According to r²SCAN+U, monoclinic KTlRhMo2O15P3 (space group P21/m, no. 11) has a density of 4.64 g/cm³. At the r²SCAN+rVV10 level, triclinic Sn2YbPb3S8 (space group P1, no. 1) shows a volume of 25.9 Å³/atom. At the r²SCAN+rVV10 level, rhombohedral Sn7GaNa (space group R3m, no. 160) shows a formation energy of -0.05 eV/atom. According to r²SCANh, orthorhombic VInO4 (space group Pca21, no. 29) has a formation energy of -2.06 eV/atom. According to r2SCAN, tetragonal TiNi2Si2Bi (space group P4mm, no. 99) (remark: the magnetic order is undecided) has a largest atomic moment of 0.30 μB, a magnetisation of 0.02 T, a size of the spin polarisation at Fermi level of 6 % and a lead of parallel spins over the best other order of -2 meV per magnetic atom. According to r²SCAN+U+rVV10, hexagonal NiBi3O6 (space group P63/mcm, no. 193) has a volume of 16.0 Å³/atom. According to r²SCAN+rVV10, tetragonal Co2Nb (space group P4/mmm, no. 123) (remark: the magnetic order is undecided) has a largest atomic moment of 1.86 μB, a magnetisation of 0.85 T, a size of the spin polarisation at Fermi level of 24 % and a lead of parallel spins over the best other order of 0.0 meV per magnetic atom. According to r2SCAN, rhombohedral AlSi3 (space group R3m, no. 160) has a volume of 21.4 Å³/atom. At the r²SCAN+DMFT at 300 K, paramagnetic level, rhombohedral Os3Ba4O12 (space group R-3m, no. 166) (double counting: following, bands: r2scan, kelvin: 300) shows a paramagnet's gap by DMFT of 0.0 eV, a paramagnet's largest lasting local moment along one axis by DMFT of 1.24 μB and a largest instantaneous local moment along one axis by DMFT of 2.03 μB. At the HSE06 level, monoclinic Zr2Mn2YLi2N6H (space group Cm, no. 8) shows a computed band gap of 2.32 eV. According to r2SCAN, tetragonal Pt3Fe (space group I4/mmm, no. 139) has a magnetic moment of 1.07 μB/atom. Experimentally, Pt3Fe (disordered fcc, Fm-3m) has a saturation moment per atom of 1 μB (disordered by cold working, low temperature). At the DD-r²SCANH with spin-orbit coupling level, monoclinic Sc2Sr2O5 (space group C2/m, no. 12) shows an excess of the least direct gap over the band gap by DD-r2SCANH of 0.02 eV.